First-principles data

We ran GGA-PBE on rhombohedral Ge3N8SiSn2 [R-3m] and found that its average ε∞ is 7.510 and its direction-averaged n(0) is 2.740.
We ran GGA-PBEsol on Si3Ge3N8 [R-3m] and found that its average ε∞ is 6.062.
We ran GGA-PBEsol on AlBN2 [Pmc21] and found that its average ε∞ is 4.843 and its direction-averaged n(0) is 2.201.
When Li3Al2GaS6 [C2] is calculated with PBE+D3(BJ), the average ε∞ is 5.134.
We ran GGA-PBEsol on monoclinic NaO3RbTi [C2/c] and found that its average ε∞ is 3.422 and its direction-averaged n(0) is 1.850.
We ran GGA-PBEsol on cubic Al3GaN4 [Pm-3m] and found that its average ε∞ is 5.831.
When monoclinic CdMg3O4 [Pm] is calculated with GGA-PBEsol, the average ε∞ is 3.610 and the direction-averaged n(0) is 1.900.
We ran GGA-PBEsol on trigonal GeO8Ti3 [P3m1] and found that its average ε∞ is 2.926, its direction-averaged n(0) is 1.710 and its birefringence n∥ − n⊥ relative to the optic axis is -0.003.
We ran GGA-PBEsol on MgZn3O4 [Pm-3m] and found that its average ε∞ is 4.847, its direction-averaged n(0) is 2.202 and its birefringence n∥ − n⊥ relative to the optic axis is 0.000.
When monoclinic La2NbO8Ta [P2] is calculated with GGA-PBEsol, the average ε∞ is 4.888 and the direction-averaged n(0) is 2.211.
We ran GGA-PBEsol on tetragonal BiClO4Sc2 [P4/mmm] and found that its average ε∞ is 4.455.
We ran GGA-PBEsol on sulvanite-type Cu3TaSe4 [P-43m] and found that its average ε∞ is 7.520, its direction-averaged n(0) is 2.742 and its birefringence n∥ − n⊥ relative to the optic axis is 0.000.
We ran r²SCAN on triclinic KLi6NaO8Pb2 [P1] and found that its average ε∞ is 3.599 and its direction-averaged n(0) is 1.897.
When rhombohedral AlBBaO6Ti [R3] is calculated with GGA-PBE, the average ε∞ is 3.426, the direction-averaged n(0) is 1.851 and the birefringence n∥ − n⊥ relative to the optic axis is -0.193.
When monoclinic CdMg3Te4 [Pm] is calculated with GGA-PBEsol, the average ε∞ is 6.199 and the direction-averaged n(0) is 2.490.
We ran GGA-PBEsol on rhombohedral Al3O6Sc [R3] and found that its average ε∞ is 3.754, its direction-averaged n(0) is 1.938 and its birefringence n∥ − n⊥ relative to the optic axis is -0.042.
We ran r²SCAN on Ba2Se3S [Pc] (remark: doubtful) and found that its average ε∞ is 5.673 and its direction-averaged n(0) is 2.382.
When InGaSc2O6 [Cm] is calculated with GGA-PBEsol, the average ε∞ is 4.604 and the direction-averaged n(0) is 2.146.
When hexagonal BaH3NO6Sr [P-6] is calculated with GGA-PBE, the average ε∞ is 2.824.
We ran GGA-PBEsol on trigonal Na6OS5 [P31m] (remark: doubtful) and found that its average ε∞ is 3.701 and its direction-averaged n(0) is 1.924.
We ran GGA-PBE on TiO2 [P6222] and found that its average ε∞ is 3.657. Measurements on TiO2 (rutile, P42/mnm) find an electronic permittivity of 7.3 (square of refractive index).
We ran GGA-PBE on zinc-blende aluminium nitride and found that its average ε∞ is 4.617, its direction-averaged n(0) is 2.149 and its birefringence n∥ − n⊥ relative to the optic axis is 0.000. Measurements on it find an electronic permittivity of 4.2 (zinc blende). Measurements on AlN (P63mc) find a refractive index of 2.1 (infrared).
When monoclinic Ga2N3Sc [Cm] is calculated with r2SCAN+D3(BJ), the average ε∞ is 5.832 and the direction-averaged n(0) is 2.415.
We ran GGA-PBEsol on trigonal CsF6GeK [P3m1] and found that its average ε∞ is 2.099, its direction-averaged n(0) is 1.449 and its birefringence n∥ − n⊥ relative to the optic axis is -0.020.